First-principles data

the gas-phase ion-pair formation e⁻ + GeCl3(NMe2) → GeCl2(NMe2)⁺ + Cl⁻ + e⁻ was studied in CCSD(T)//ωB97X-D3(BJ) (remark: not checked against measurements), where its thermochemical reaction threshold ΔE(0 K) equals 7.59 eV.

Within r2SCAN, an unsupported Ø 2.04 nm nanowire with [100] axial orientation, made of cubic Ta (tantalum) (Im-3m, #229) (60 atoms per repeat, 300 K, current along the wire) (remark: not checked against measurements) is found to have a ballistic conductance for a Fermi level shift of -0.2 eV of 55.7 G₀, a ballistic conductance for a Fermi level shift of -0.1 eV of 54.0 G₀, a ballistic conductance for a Fermi level shift of +0.1 eV of 50.9 G₀ and a ballistic conductance for a Fermi level shift of +0.2 eV of 51.5 G₀.

Within B2GP-PLYP-D3(BJ)//ωB97X-D3(BJ), gaseous Sb(NCO)3 (name: tris(isocyanato)antimony) (remark: not checked against measurements) is found to have a vertical ionisation energy (VIE) of 10.72 eV, an adiabatic ionization energy (AIE) of 9.99 eV, a vertical electron affinity of 0.45 eV, an electron affinity E(optimized neutral) − E(optimized anion) of 1.88 eV and a negative-ion vertical detachment energy of 3.72 eV.

a monolayer of ZrSe2 atop a polar Al2Se3 monolayer isostructural with α-In2Se3 (1×1 on 1×1 cells, the polar layer strained to fit, the polar layer's dipole away from ZrSe2, which lies on its sixfold side) was studied in HSE06 on r²SCAN+rVV10 geometries (remark: not checked against measurements), where its VB offset (positive when the ZrSe2 edge lies above the polar layer's) equals 1.048 eV, its E_VBM(ZrSe2) − E_vac(below the polar layer) equals -4.252 eV, its conduction band offset of ZrSe2 relative to the polar layer equals -0.263 eV and its energy of the ZrSe2 conduction band bottom minus the vacuum energy under the polar layer equals -3.076 eV.